First-principles data

Within harmonic transition-state theory on optB88-vdW//rev-vdW-DF2, the reaction MoH2Cp2* + H* → MoHCp2* + H2* on Mo/Si-terminated tetragonal MoSi2(110) (remark: the same calculation in rev-vdW-DF2 missed its lab check on barriers) is found to have a log10 of the site-normalized forward rate constant in s⁻¹ at unit coverages, 200 °C of 7.7, a log10 of the site-normalized forward rate constant in s⁻¹ at unit coverages, 300 °C of 8.5, a log10 of the site-normalized forward rate constant in s⁻¹ at unit coverages, 400 °C of 9.1 and a lg(k_rev/s⁻¹) at 300 °C, site-normalised, unit coverages of 10.9.